{"formula": "orthorhombic CaTiO3", "sg": "Pnma", "case": "(121) surface", "xc": "DFT-r2SCAN", "surface energy [J/m²]": 1.2}